DFT results

With RPBE ΔSCF on r2SCAN+rVV10 geometries, we obtain for a surface Cu atom (bonded to 9 Cu, and to Si of the adsorbate; 0.1 Å above the adsorbate-free surface's top heavy atom; one of 3 alike) beside the adsorbed product of the step SiHMe3 → SiMe3* + H* on bare Cu(111) (coverage 1.14 per nm²) (remark: its lab check passed, but had no case like this; the product may have lower forms) a Cu 2p3/2 binding energy (referenced to the Fermi level, calibrated to one measured line) of 932.73 eV and a XPS chemical shift of Cu 2p3/2 from the substrate component of -0.08 eV.